Within r2SCAN, B for Si in plane 3 (site 2, with 2 Ge and 2 Si as neighbours) at a contact of amorphous Ti0.33(Si,Ge)0.67 on Si0.5Ge0.5, sample 1 is found to have a volume increase due to the dopant of -12.5 Å3, a residual ΔE after dopant removal of -0.00014 eV and a residual volume change after dopant removal (absolute value) of 0.18 Å3. Within PET-MAD (a learned potential), C hopping along Ge(for Si³⁺)-O-Si⁴⁺ at a Si(110)/SiO2 interface, model G (across 7: Si-O-Si 130°) at -4.0% strain is found to have a ΔEf referenced to the same atom in the Si crystal of 3.28 eV and a net energy change on hopping of 0.496 eV. Within a tunnelling model on HSE06+SOC, the amorphous Ti0.50(Si,Ge)0.50 contact to Si0.5Ge0.5 with C replacing Ge in the film (wide sample 3, site 17, neighbouring atoms 5 Ti, 1 Ge and 3 Si) is found to have a log10 of the specific contact resistance in Ω cm² of -8.79. Within ωB97M-V (Psi4, def2-TZVPD, basis: jun-cc-pV(T+d)Z), the insertion of CHCl into H3Si-SiH3 is found to have an insertion barrier relative to separated reactants of -0.34 kJ/mol, a net energy change from reactants to products of -386.87 kJ/mol and a triplet energy of the inserting species relative to its singlet of 30.07 kJ/mol. B for Si in plane 3 (site 4, with 4 Si as neighbours) at a contact of amorphous Ti0.50Si0.50 on Si, sample 14 was studied in HSE06+SOC, where its energy change on segregation from the bulk equals -0.795 eV and its change in electron Schottky barrier height equals 0.352 eV. Within r2SCAN, the S-decorated (11-24) grain boundary of Ru (interstitial site no. 2) is found to have a segregation energy per defect of -1.99 eV, a γGB of 0.953 J m⁻², an excess volume Vex of 0.715 Å and a specific resistance γR of 0.832 fΩ m². Within PET-MAD (a learned potential), O* on the Hf(0001)-supported Al monolayer with -2.5% applied strain is found to have an Ead of O at 1/4 ML coverage of -5.62 eV, an adsorption energy of oxygen on increasing the coverage from 1/4 to 1/2 ML of -5.80 eV, an E_ads(O) from 1/2 to 1 ML of -6.18 eV and a perpendicular O vibrational frequency at 1/4 ML of 251 cm-1. a 2-fold supercell of the copper Σ9(221) boundary with sulfur replacing the host atom at the spacious site was studied in r2SCAN (VASP, on a learned potential's structure, coarse mesh), where its segregation energy per defect equals -0.553 eV. Within PET-MAD (a learned potential), chemisorbed oxygen on Be(0001) with +4.5% lattice strain is found to have an Ead of O at 1/4 ML coverage of -4.84 eV, an adsorption energy of oxygen on increasing the coverage from 1/4 to 1/2 ML of -5.31 eV, an E_ads(O) from 1/2 to 1 ML of -5.20 eV and a perpendicular O vibrational frequency at 1/4 ML of 379 cm-1. a Σ5(310) boundary in molybdenum with B occupying interstice 1 and C occupying interstice 3 was studied in PET-MAD (a learned potential), where its segregation energy per defect equals -2.04 eV, its γGB equals -2.51 J m⁻² and its excess volume Vex equals 0.718 Å. Within a tunnelling model on r2SCAN (VASP, relaxed, force limit: 0.01), the S dopant occupying Si site 4 in plane 2 of an amorphous Co0.50Si0.50 contact to Si (1 Co and 4 Si nearest neighbors, sample 2) is found to have a log10 of the specific contact resistance in Ω cm² of -9.36. Within a tunnelling model on r2SCAN (VASP, relaxed, cutoff ev: 520, force limit: 0.015), wide sample 10 of the Si/amorphous Ti0.50Si0.50 interface with C in place of Si at site 1 of layer 1 (surrounded by 1 Ti and 4 Si) is found to have a log10 of the specific contact resistance in Ω cm² of -9.11. Within kinetic Monte Carlo on BEEF-vdW (VASP), the tungsten (110) surface with adsorbed O from an O2 exposure of 100 × 10⁻⁶ Torr·s at 300 K is found to have an O* coverage of 1 ML. the Σ9(221) GB in Cu was studied in r2SCAN (VASP, on a learned potential's structure, coarse mesh), where its γGB equals 0.867 J m⁻². Within OrbMol (a learned potential, on PBE0 structures), Al(OH) insertion into H3Si-SiH2OH is found to have a net energy change from reactants to products of -51.29 kJ/mol and a triplet energy of the inserting species relative to its singlet of 97.76 kJ/mol. Sn for Si in the film (site 1, with 6 Ti and 2 Si as neighbours) at a contact of amorphous Ti0.50Si0.50 on Si, sample 11 was studied in PET-MAD (a learned potential, unrelaxed), where its energy change on segregation from the bulk equals 0.567 eV. Within LDA (SIESTA, unrelaxed, basis: double-ζ polarised, mesh ang: 28, transmission mesh ang: 130), a Σ3(112) grain boundary in Rh is found to have a specific resistance γR of 0.3635 fΩ m². a Σ17(410) grain boundary in Co (structure 2) with S at interstitial site 1 and B at interstitial site 2 was studied in PET-OMATPES (a learned potential), where its segregation energy per defect equals -1.54 eV, its γGB equals -0.219 J m⁻² and its excess volume Vex equals 0.915 Å. a (100) twist grain boundary (Σ = 5) in molybdenum with a monovacancy on the small-volume site was studied in LDA (SIESTA, on a learned potential's structure, single-ζ), where its specific resistance γR equals 1.165 fΩ m². oxygen on Pt(111) was studied in HSE06 (our DFT code), where its Ead of O at 1/4 ML coverage equals -1.10 eV, its adsorption energy of oxygen on increasing the coverage from 1/4 to 1/2 ML equals -0.64 eV and its E_ads(O) from 1/2 to 1 ML equals 0.649 eV. O2 on a one-atom-thick Pt overlayer on Ir(111) with 3/8 ML of O adatoms at sites neighboring the pair was studied in the mean of r2SCAN and BEEF-vdW, where its E_act (O2 diss.) equals 1.1 eV, its O2 dissociative adsorption energy E_ads equals 0.899 eV and its surface work function (WF) before interaction with the incident O2 equals 6.23 eV. the Si-site selenium dopant surrounded by 4 Ti and 2 Ge within amorphous Ti0.50(Si,Ge)0.50 in contact with Si0.5Ge0.5 (site 4, sample 14) was studied in a tunnelling model on HSE06+SOC, where its log10 of the specific contact resistance in Ω cm² equals -8.59. Within r2SCAN (VASP, four layers), O/Al(111) is found to have an Ead of O at 1/4 ML coverage of -4.61 eV, an adsorption energy of oxygen on increasing the coverage from 1/4 to 1/2 ML of -4.95 eV, an E_ads(O) from 1/2 to 1 ML of -5.33 eV and a work function change at 1/4 ML of -0.13 eV. Within a tunnelling model on r2SCAN (VASP, relaxed), S substituting for Si in the amorphous Ti0.50(Si,Ge)0.50 contact film on Si0.5Ge0.5 (site 7 with 7 Ti, 2 Ge and 1 Si neighbors, wide sample 3) is found to have a log10 of the specific contact resistance in Ω cm² of -9.00. Within r2SCAN (our DFT code, relaxing), a vacancy-containing Ru (10-12) grain boundary (large-volume Ru site vacant) is found to have a segregation energy per defect of -0.423 eV, an excess volume Vex of 0.896 Å and a specific resistance γR of 0.8449 fΩ m². oxygen on a monolayer of Al on Pd on Al(111) at +2% strain was studied in r2SCAN (VASP), where its Ead of O at 1/4 ML coverage equals -4.79 eV, its adsorption energy of oxygen on increasing the coverage from 1/4 to 1/2 ML equals -5.00 eV, its E_ads(O) from 1/2 to 1 ML equals -5.79 eV, its work function change at 1/4 ML equals 0.11 eV and its perpendicular O vibrational frequency at 1/4 ML equals 437 cm-1. Within the mean of r2SCAN and BEEF-vdW, atomic oxygen on the Mo monolayer supported on Re(0001) is found to have an Ead of O at 1/4 ML coverage of -4.36 eV, an adsorption energy of oxygen on increasing the coverage from 1/4 to 1/2 ML of -4.22 eV, an E_ads(O) from 1/2 to 1 ML of -3.42 eV, a work function change at 1/4 ML of 0.00 eV, a perpendicular O vibrational frequency at 1/4 ML of 516 cm-1 and an energy cost of switching the first and second atomic layers with O on the surface of 0.48 eV per atom. a Σ11(113) iridium grain boundary containing interstitial carbon at position 1 in a 2-fold supercell was studied in r2SCAN (VASP, on a learned potential's structure, mesh ang: 32), where its segregation energy per defect equals -0.803 eV and its γGB equals 0.0935 J m⁻². Within PET-MAD (a learned potential), a Ru (10-15) grain boundary with O at interstitial site 3, substitutional S at the loose site and substitutional C at the tight site is found to have a segregation energy per defect of -0.921 eV, a γGB of 0.344 J m⁻² and an excess volume Vex of 0.894 Å. Within r2SCAN (VASP, relaxed), the selenium dopant replacing silicon at film site 4, next to 6 Ti and 1 Si atoms, in sample 6 of an amorphous Ti0.50Si0.50 contact to silicon is found to have an energy change on segregation from the bulk of -2.82 eV, a change in electron Schottky barrier height of -0.0746 eV and a volume increase due to the dopant of 4.76 Å3. an atom of arsenic moving along Se–O–Si⁴⁺ at the interface between Si(110) and SiO2 (model A, selenium occupying a Si³⁺ position, crossing bridge 6 with a Si–O–Si bond angle of 131 degrees) was studied in PET-MAD (a learned potential), where its net energy change on hopping equals -1.02 eV and its migration energy barrier equals 0 eV. Within r2SCAN (CP2K, on a learned potential's structure), a 3-fold supercell of the Σ11(113) copper grain boundary with carbon segregated to interstices 1 and 3 is found to have a specific resistance γR of 0.6345 fΩ m².